{"formula": "Ta2O5 in the amorphous state", "case": "reaction Ta-O + HCl → Ta-Cl + H-O of one molecule with one Ta-O bond, at one 1.93 Å bond picked as typical, with the attacked Ta bonded to 5 O, and the leaving O to 2 Ta at an angle of 135° to the bond", "xc": "PBE0-D3(BJ) on r2SCAN+rVV10 geometries", "remark": "the same calculation in r2SCAN+rVV10 missed its lab check on reaction energies; a learned potential made the glass; other bonds change too; the search is unsure in glasses with a metal; the molecule falls apart with no barrier; the attacked bond doesn't fully break", "reaction energy (from the free gas and the empty glass, negative if favourable) [eV]": 1.17}
{"formula": "zinc-blende InP", "sg": "F-43m", "case": "C on P's site next to a vacancy of P, charge 0, atom: C with 4 In at 2.18 to 2.26 Å, part of the defect", "xc": "HSE06 ΔSCF on r2SCAN geometries", "remark": "such values missed their lab check; one k-point can split like atoms by about 0.3 eV", "core-level C 1s binding-energy shift (relative to C on P's site at charge -1) [eV]": 0.42}
{"formula": "monoclinic HfO2", "sg": "P21/c, no. 14", "case": "strontium–vacancy defect pair (Sr_Hf–V_O), on the O site with 3 Hf neighbours at a mean 2.08 Å, net spin 1 μB at charge +1 and 0 μB at charge 0", "xc": "DD-r2SCAN", "remark": "one charge is never the lowest (negative U); the host also self-traps holes; such values missed their lab check", "vertical photoionization energy (hole release from charge +1) [eV]": 2.35}
{"formula": "sinoite (Si2N2O)", "case": "aluminum–phosphorus defect pair (Al_Si–P_Si), charge -1, spin 1/2, about C1 symmetry, nucleus: N with 2 Si at 1.69 to 1.70 Å and 1 P at 1.89 Å, 1.89 Å from the atom with the most spin", "xc": "HSE06 hybrid DFT", "remark": "this charge is never the stable one", "principal ¹⁴N hyperfine value (smallest in size) [MHz]": 84.8, "principal ¹⁴N hyperfine value (middle in size) [MHz]": 85.3, "principal ¹⁴N hyperfine value (largest in size) [MHz]": 116, "core-polarization part of the isotropic ¹⁴N hyperfine coupling [MHz]": -8.73}
{"formula": "arsenic vacancy (V_As) in the vicinity of the HfO2/GaAs(110) interface", "case": "0.9 Å into the GaAs from interface 1, the upper (110) face of GaAs against HfO2, at a site bonded to 3 Ga + 1 Hf", "xc": "HSE06 hybrid DFT", "remark": "one site in one model; one charge is only metastable; includes a wider rearrangement of the stack; not converged with the cell's size; this method missed its lab check", "transition level above valence band of amorphous HfO2 (+2/+1) [eV]": 2.54, "transition level below conduction band of amorphous HfO2 (+2/+1) [eV]": 3.01}
{"formula": "TS2 of aqueous HF/HCl etching of the Si-N bond in Si(NH2)(OH)2-NH2, a silicon nitride cluster", "case": "3 further explicit waters, etchant at 1 mol/L, its parts already together, associative path; at this point: 2 H transfers", "xc": "ωB97M-V/SMD//B3LYP-D4", "Si-N Wiberg bond order (bond to the leaving group)": 0.43, "intrinsic atomic orbital charge on the central Si [e]": 1.86, "intrinsic atomic orbital charge on the leaving N [e]": -0.78}
{"formula": "Zr in place of one Co atom 4.3 Å below the Co/Si-terminated CoSi(100) surface", "xc": "rev-vdW-DF2", "height of Zr above the clean surface's top atoms [Å]": -4.24, "displacement of Zr from the lattice site [Å]": 0.10, "distance from Zr to the nearest Si [Å]": 2.53, "distance from Zr to the nearest Co [Å]": 2.59, "Bader charge of Zr [e]": 1.25, "largest displacement of a host atom [Å]": 0.38}
{"formula": "precursor complex for the gas-phase SiCl(CH3)3 + SiHCl → CH3SiHClSiCl(CH3)CH3 insertion", "case": "singlet", "xc": "r2SCAN-D4//ωB97X-D3(BJ)", "remark": "not checked against measurements", "enthalpy at 298 K relative to the separated reactants [kJ/mol]": -39.4}
{"formula": "bare Pt(111) surface", "case": "band of the antisymmetric Mo-Cl stretch of Cl bonded to Mo (one mode per cell) at the reacting site after the step MoO2Cl2 → MoOCl2* + O*, 1.1 nm² cell", "xc": "r2SCAN+rVV10", "remark": "not checked against measurements; the product may have lower forms", "infrared intensity (per cell, field normal to the surface) [km/mol]": 0.2}
{"formula": "(Mg, Si) co-doped layered hexagonal AlN with 8.33% Mg and 8.33% Si on the cation sites, layers held flat", "case": "clamped to the wurtzite phase's (0001) plane at +1% biaxial strain, one quasi-random Al40Mg4Si4N48 cell", "xc": "DFT-LDA", "remark": "not checked against measurements", "lattice constant a [Å]": 3.125, "lattice constant c [Å]": 4.303}
{"formula": "GaN", "case": "cadmium–fluorine defect pair (Cd_Ga–F_i), charge -1, spin 1/2, about C1 symmetry, nucleus: Ga with 4 N at 1.96 to 2.02 Å and 1 F at 1.99 Å, 2.02 Å from the atom with the most spin", "xc": "HSE06 hybrid DFT", "remark": "the isotropic part lacks core polarization", "principal ⁶⁹Ga hyperfine value (smallest in size) [MHz]": -59.8, "principal ⁶⁹Ga hyperfine value (middle in size) [MHz]": -61.1, "principal ⁶⁹Ga hyperfine value (largest in size) [MHz]": -65.0}
{"formula": "zincblende ZnS", "sg": "F-43m, no. 216", "case": "beryllium–vacancy defect pair (Be_Zn–V_Zn), in the lowest form on its migration path", "xc": "GGA-PBEsol", "remark": "not checked against measurements", "relaxation volume (charge -2, Fermi level at the valence band top) [Å³]": -21.6, "relaxation volume (charge -2, Fermi level at the conduction band bottom) [Å³]": -39.1}
{"formula": "supported Bi_6 cluster on bare GaAs(110)", "case": "unreacted with the surface", "xc": "r2SCAN+rVV10", "remark": "this method missed its lab check", "energy of the heaped or upright form less the flat-lying form [eV]": -0.35}
{"formula": "reaction Rh(acac)(cod)* → Rh(cyclo[CH2CH2CHCHCH2CHCHCH])(acac)* + H* on Rh(111) precovered with 15.9 Zn per nm²", "case": "1.57 nm² cell, acac: acetylacetonate, cod: 1,5-cyclooctadiene", "xc": "rev-vdW-DF2", "C-H distance in the transition state (breaking bond) [Å]": 1.61, "magnitude of the transition state's imaginary frequency (rigid slab) [cm-1]": 526, "net Bader charge on the adsorbate in the transition state [e]": -0.69, "zero-point correction to the forward barrier [eV]": -0.26}
{"formula": "gaseous Re(CH3N(CH3)NH)Cl4", "xc": "ωB97M-V//ωB97X-D3(BJ)", "ground-state spin multiplicity": 3}
{"formula": "a shorted capacitor of tetragonal (P4mm) PbZr0.5Ti0.5O3 (001) between Ni-ended NiAl(001) electrodes", "case": "17 cation planes thick, ending in PbO, ordered alloy, CsCl-type NiAl strained to fit the film, abrupt single-domain model", "xc": "PBEsol on r2SCAN+rVV10 geometries", "remark": "not checked against measurements", "out-of-plane electric field in the film (negative if it opposes the polarization) [MV/cm]": -2.0}